Within HSEsol, Li$_2$CuP [P6$_3$/mmc, no. 194] is found to have a net magnetization of 0.00 Bohr magnetons per atom.
CsCr$_2$F$_6$ [C2, no. 5] was studied in PBE+U, where its net magnetization equals 0.00 Bohr magnetons per atom.
Within r2SCAN meta-GGA, La$_2$ZnAl$_3$ [R$\bar{3}$m, no. 166] is found to have a net magnetization of 0.00 Bohr magnetons per atom.
Within r2SCAN meta-GGA, Ta$_3$Ir$_3$Ge$_2$C [P6$_3$/mcm, no. 193] is found to have a net magnetization of 0.00 Bohr magnetons per atom.
Rb$_2$SrP$_4$O$_{12}$ [I$\bar{4}$, no. 82] was studied in r2SCAN meta-GGA, where its net magnetization equals 0.00 Bohr magnetons per atom.
Within r²SCAN+rVV10, Na$_2$AgSbBr$_6$ [C2/m, no. 12] is found to have a net magnetization of 0.00 Bohr magnetons per atom.
Sr$_2$Zn$_3$As$_2$O$_2$ [I4/mmm, no. 139] was studied in r²SCAN+rVV10, where its net magnetization equals 0.00 Bohr magnetons per atom.
Na$_3$Cu$_7$S$_7$ [R3m, no. 160] was studied in GGA-PBEsol, where its net magnetization equals 0.00 Bohr magnetons per atom.
Within r2SCAN meta-GGA, double perovskite barium neodymium niobate (remark: 4f moments left out) is found to have a net magnetization of 0.00 Bohr magnetons per atom.
Within r²SCAN+rVV10, Sc$_2$CBrCl [P3m1, no. 156] is found to have a net magnetization of 0.00 Bohr magnetons per atom.
Within HSE06 hybrid DFT, K3MnFeS4 [P1] is found to have a net magnetization of 0.00 Bohr magnetons per atom.
Within r²SCAN+rVV10, GdMgAu$_2$ [Fm$\bar{3}$m, no. 225] (remark: the magnetic order is undecided) is found to have a net magnetization of 0.00 Bohr magnetons per atom.
K$_2$BeP$_2$ [Pnma, no. 62] was studied in r²SCAN+rVV10, where its net magnetization equals 0.00 Bohr magnetons per atom.
LiVO$_2$F$_2$ [P2$_1$, no. 4] was studied in r²SCAN+U, where its net magnetization equals 0.00 Bohr magnetons per atom.
BaSrS2 [R-3m] was studied in HSEsol, where its net magnetization equals 0.00 Bohr magnetons per atom.
Within r²SCAN+rVV10, LuHBr [R$\bar{3}$m, no. 166] is found to have a net magnetization of 0.00 Bohr magnetons per atom.